Computed values

| compound | case | functional | remark | result |
|---|---|---|---|---|
| the gas-phase reaction Al(CH3)2Br → Al(CH3)2 + Br | - | PBE0-D3(BJ) | not checked against measurements | reaction enthalpy at 298 K 433.1 kJ/mol; entropy of reaction at 298 K and 1 bar 123 J/(mol K) |
| bare (111)-oriented gold surface | ordered monolayer of the thiol C11H25NS (R-SH → RS* + ½ H2, R = 11-aminoundecyl), 5.49 molecules/nm², 2 per cell | BEEF-vdW on rev-vdW-DF2 geometries | not checked against measurements; without the herringbone reconstruction | φ (uncoated substrate) 5.37 eV |
| an adlayer of N(CH3)2 on Si-terminated C54-TiSi2(111) | 1.36 nm² cell | optB88-vdW//rev-vdW-DF2 | not checked against measurements; the surface itself rearranges | mean formation energy per adsorbate at 5.9 per nm², referenced to CH$_{4}$(g), NH$_{3}$(g) and H$_{2}$(g) 1.43 eV |
| bare (0001) surface of α-Al$_{2}$O$_{3}$ | F atom (in F5Mo; bonded to Mo; one of 2 alike) of the adsorbed product of the step MoF6 → MoF5* + F*, θ = 0.73 nm⁻² | HSE06 ΔSCF on r2SCAN+rVV10 geometries | its lab check passed, but had no case like this; the product may have lower forms; less sure, as electrons probably drifted into a level that the hole pulls down | F 1s core-electron binding energy (CEBE) from the adsorbate-free substrate's vacuum level on a scale anchored to one measured line 689.77 eV |
| Si(100)-(2×1), with one Cl on each dimer atom | etch step (*Si)2(*SiCl)SnCl + Cl2(g) → (*Si)(*SiCl)SnCl2 + *SiCl (Cl2 breaking the Sn-Si back bond; Sn in place of the reacting Si atom), 1.18 nm² cell | RPBE//r2SCAN+rVV10 | r2SCAN+rVV10 missed its lab check on barriers; a higher saddle may lie on the way; a lower path may exist | E$_{a}$ (from the adsorbed state) 1.12 eV; transition-state energy minus the sum of the isolated reactant energies 1.21 eV; energy barrier for the reverse reaction 1.50 eV; overall energy barrier (largest rise from any state to a later one) 1.24 eV |
| Mo(NtBu)2(NMe2)2 adsorbed on α-cristobalite SiO2(101) with 2.4 OSiMe3 and 2.4 OH per nm² | intact molecule, surface coverage 0.61 nm^-2 | ωB97M-V//r2SCAN+rVV10 | not checked against measurements; one of several forms of this termination | adsorption energy E$_{ads}$ (negative = exothermic) -0.98 eV |
| gas-phase reaction TaCl4(OCH2CF3) → TaCl4 + OCH2CF3 | - | CCSD(T)//PBE0-D3(BJ) | not checked against measurements | bond dissociation energy at 298 K (as an enthalpy) 398.1 kJ/mol |
| a-InGaZnO$_{4}$ | Ga atom (bonded to 5 O; 3.74 Å from the defect) at interstitial H (charge -1; as a hydroxyl; nearest metals Zn at 2.4 Å, Ga at 2.5 Å, Ga at 2.5 Å, In at 2.7 Å and Zn at 3.2 Å) | r2SCAN | not checked against measurements; a learned potential made the glass; metals trap two of the electrons, and in HSE06 such forms are almost never as stable as charge +1; includes a lasting rearrangement of the glass; without the cell's charged background, about 0.2 eV higher per unit of positive charge; with the core hole its sign may differ | ΔE$_{B}$(Ga 1s, initial state) with respect to the pristine-film Ga average -0.06 eV; initial-state ΔBE(Ga 1s) vs. the same atom without the defect 0.19 eV |
| Sb in place of one Si atom in the top plane of the Si-terminated ZrSi2(021) surface | axes c < a < b | rev-vdW-DF2 | this method missed its lab check on pure metals | formation energy of substitutional Sb at the Si site relative to SbH$_{3}$(g) − 3/2 H$_{2}$(g) and Si(s) -2.25 eV; energy change on moving the impurity to this site from an equivalent site 5.6 Å below the surface -2.03 eV |
| C$_{2}$H$_{4}$ on the silicon-terminated IrSi(011) surface, Miller index referred to axes b < a < c | - | rev-vdW-DF2 | this method missed its lab check | E$_{ads}$ (negative if bound) -1.16 eV; formation energy w.r.t. CH$_{4}$(g) + H$_{2}$(g) 1.19 eV |
| gaseous SnF4(NH3)⁻ | doublet, anion of: amminetetrafluorotin | ωB97X-D3(BJ) | - | largest angle subtended at Sn by F and N 167 degrees |
| reaction Ti(CH3CH(CH3)O)3N* → Ti(CH3CH(CH3)O)3* + N* on N/Ti-terminated TiN(100) | - | optB88-vdW//rev-vdW-DF2 | this method puts whole depositions too far uphill | reaction energy E$_{rxn}$, non-interacting separate adsorbates 2.52 eV |
| Heusler LiAg$_{2}$In | - | r2SCAN | not checked against measurements | Drude plasma frequency squared, (ħω_p,D)² 69.2 eV² |
| the gas-phase dissociative ionization e⁻ + PtBr → Pt⁺ + Br + 2 e⁻ | - | B2GP-PLYP-D3(BJ)//ωB97X-D3(BJ) | not checked against measurements; includes a large, rough spin-orbit shift | E$_{th}$ (thermochemical, 0 K) 11.78 eV |
| gaseous Ga(NEt2) | name: (diethylamido)gallium | ωB97X-D3(BJ) | - | Hirshfeld charge of the gallium atom 0.16 e; NEt2 ligand charge (Hirshfeld) -0.16 e |
| EI fragmentation Co(CO)(NO)(N$_{2}$) + e⁻ → [NO]⁺ + Co(CO)(N$_{2}$) + 2e⁻ (gas phase) | - | B2GP-PLYP-D3(BJ)//ωB97X-D3(BJ) | not checked against measurements; the double hybrid and the other functionals disagree; spin-contaminated | E$_{th}$ (thermochemical, 0 K) 9.95 eV |
| bare Ir(111) facet | reaction MoOCl4 → MoOCl3* + Cl* (dissociative adsorption), 1.02 nm² surface cell | RPBE//r2SCAN+rVV10 | r2SCAN+rVV10 missed its lab check on barriers; a higher saddle may lie on the way; a lower path may exist; the saddle covers only a later part of the step | barrier height with respect to the start of the path 0.00 eV; ΔE‡ measured from the infinitely separated reactants -0.67 eV; activation energy for the back reaction 0.29 eV |
| a-In$_{2}$O$_{3}$ | O atom (bonded to 4 In at 2.10 to 2.23 Å), non-defective cell, melt-quench realization 3 | r2SCAN with semicore states | such values missed their lab check; a learned potential made the glass | nuclear quadrupole coupling constant C_Q of ¹⁷O 2.48 MHz |
| freestanding (010)-oriented monoclinic ZrO$_{2}$ (P21/c) thin film with a thickness of 6 cation layers | adsorbate density 1 H$_{2}$O/27 Å² on each face | LDA on r2SCAN+rVV10 geometries | the same calculation in r2SCAN+rVV10 missed its lab check | surface energy per unit area (mean of both faces, relative to the crystal and free H2O at 0 K) 0.56 J m-2; [E(slab + n H$_{2}$O) − E(bare slab) − n E(H$_{2}$O)]/n -1.714 eV |
| phenylamine adsorbed on an unpassivated cobalt (0001) surface | intact molecule, surface coverage 1.19 nm^-2 | vdW-DF2 | - | shortest interfacial N-Co bond, adsorbate N to substrate Co 2.30 Å |
| SiCl$_{4}$ adsorbed on GaAs(110) carrying a single OH on every top-layer Ga and a single H on every top-layer As | coverage 0.74 per nm², reacted: split into SiOHCl3 (with OH from the surface, unbound) and Cl (on Ga), 1 Si-Cl bond opened | HSE06-D3//r2SCAN+rVV10 | not checked against measurements; the surface is metastable, as it has a lower form; other products may be lower | reactive adsorption energy relative to the gas-phase molecule (negative = exothermic) -2.02 eV |
| dissociative electron capture by gaseous Fe(CO)$_{4}$(PH$_{3}$) to form the Fe(CO)$_{3}$(PH$_{3}$)⁻ anion and neutral CO | - | ωB97M-V//ωB97X-D3(BJ) | not checked against measurements | E$_{th}$ (thermochemical, 0 K) -0.08 eV |
| defect complex of an indium vacancy and an added hydrogen atom near the a-HfO$_{2}$/a-In$_{2}$O$_{3}$ heterointerface | in the amorphous In$_{2}$O$_{3}$, 3.0 Å away from interface 1 | r2SCAN | one site in one model; includes a wider rearrangement of the stack; a broken-symmetry spin state; its depth differs with its charge; not checked against measurements | E$_{bind}$ of H (isolated-atom reference, positive = stable against loss of the atom), same charge +3 with and without the atom 4.82 eV; E$_{bind}$ of H (isolated-atom reference, positive = stable against loss of the atom), same charge +2 with and without the atom 4.54 eV |
| gas-phase reaction Si(CH3)3(NHSi(CH3)3) + cyclo[OSiH2OSiH2OSiH2] → Si(CH3)3(NHSiH2OSiH2OSiH2OSi(CH3)3) | second reactant: a molecular model of a siloxane ring of three Si; surface modeled: silica | PBE0-D3(BJ)//ωB97X-D3(BJ) | not checked against measurements | enthalpy of reaction at 298 K -60.6 kJ/mol |